Mg2HfO4 (C2/m, no. 12), (100) surface plane, 10.6 Å thin film
functional: r²SCAN+rVV10
IP: 6.63 eV

RaPo3 (P4/mbm), (100) surface, 12.3 Å film
functional: r²SCAN
IP: 4.82 eV

chalcopyrite zinc tin nitride (I-42d, no. 122), (110) surface plane, 8.4 Å thin film
functional: PBEsol
IP: 5.47 eV

ordered In0.5Ga0.5Te (I4/mcm, no. 140), (101) surface plane, 7.8 Å thin film
functional: HISS
IP: 4.63 eV

ordered SrAuP0.5As0.5 (P-6m2, no. 187), (11-20) surface plane, 6.6 Å thin film
functional: r²SCAN
IP: 3.94 eV

Cs2TeCl4Br2 (I4/mmm), (100) surface, 7.5 Å film
functional: HISS
IP: 7.08 eV

WSeTe (Pmmn, no. 59), two-dimensional (2D) nanosheet, 2-layer-thick film
functional: optB86b-vdW
IP: 5.00 eV

CdHg4STe4 (Imm2), (100) surface, 4.5 Å film
functional: HSE06
IP: 5.65 eV

Tl5BiSe4 (C2/m, no. 12), (010) surface plane, 8.6 Å thin film
functional: HSE06
IP: 4.94 eV

ordered Cd0.5Hg0.5S (P-4m2, no. 115), (100) surface plane, 18.6 Å thin film
functional: SCAN+rVV10
IP: 5.92 eV

KGeVCl6 (P312, no. 149), (11-20) surface plane, 6.5 Å thin film
functional: LDA
IP: 5.41 eV

ordered In0.5Al0.5P0.5Sb0.5 (R3m, no. 160), (11-20) surface plane, 6.3 Å thin film
functional: HSEsol+SOC
IP: 5.36 eV

Ba2CuGe2O7 (P-42_1m, no. 113), (100) surface plane, 12.7 Å thin film
functional: HSE06
IP: 5.13 eV

gallium niobate (GaNbO4) (I4_1md, no. 109), (110) surface plane, 9.3 Å thin film
functional: PBEsol
IP: 7.91 eV

Rb4Au2O (C2/m, no. 12), (010) surface plane, 8.7 Å thin film
functional: PBEsol
IP: 2.70 eV

SrAlSiH, (11-20)-oriented film, thickness: approx. 8 Å
functional: HISS
IP: 4.35 eV

Ba2GeNAs (P2_1/m, no. 11), (010) surface plane, 4.2 Å thin film
functional: HSE12
IP: 3.40 eV

ordered Hg0.25Zn0.75S0.75Se0.25 (R3m, no. 160), (11-20) surface plane, 5.9 Å thin film
functional: HSE06
IP: 6.44 eV

BaAu2VSe4 (I222, no. 23), (010) surface plane, 7.8 Å thin film
functional: r²SCAN
IP: 5.38 eV

LiBeN (P2_1/c, no. 14), (001) surface plane, 9.4 Å thin film
functional: PBEsol
IP: 5.11 eV

HgTeSe2 (C2/m, no. 12), two-dimensional (2D) nanosheet, 5-layer-thick film
functional: MVS
IP: 5.38 eV

zinc metagermanate (ZnGeO3) (Pnma, no. 62), (100) surface plane, 7.6 Å thin film
functional: HSE06
IP: 7.65 eV

RbScS2, (11-20)-oriented film, approximately 10 Å thick, with Cs on the outermost Rb sites
functional: HISS
IP: 4.90 eV

bismuth selenobromide (BiSeBr), neutral point defect v_Se in a sheet, cell size N_atoms = 36
functional: HSE06
remark: doubtful
IP: 5.77 eV

palladium tetrafluoride (PdF4) (Fdd2, no. 43), (100) surface plane, 11.5 Å thin film
functional: PBEsol
IP: 8.68 eV

Cs2PdS2 (Immm, no. 71), (010) surface plane, 11.0 Å thin film
functional: HSE12s
IP: 4.44 eV

RbK2Bi (P-6m2, no. 187), (11-20) surface plane, 6.2 Å thin film
functional: WC
IP: 1.24 eV

Mg2Cd3S3Se2 (R3m), (11-20) surface, 4.1 Å film
functional: HSE06
IP: 6.64 eV

LaBiO4 (C2/c, no. 15), (001) surface plane, 6.2 Å thin film
functional: HSE12
IP: 6.78 eV

4H-silver iodide (P6_3mc, no. 186), two-dimensional (2D) nanosheet, 3-layer-thick film
functional: optPBE-vdW
IP: 5.85 eV

Cs2Al2P2S (C2/m, no. 12), (110) surface plane, 11.2 Å thin film
functional: HSE06
IP: 3.60 eV

ordered InP0.6As0.4 (C2, no. 5), (100) surface plane, 18.8 Å thin film
functional: optB86b-vdW
IP: 4.49 eV